Calculations on Ga4InAl2N7 (R3m) with r2SCAN (remark: without LO-TO splitting) yield a highest phonon wavenumber at q = 0 (without LO–TO splitting) of 761 cm^-1.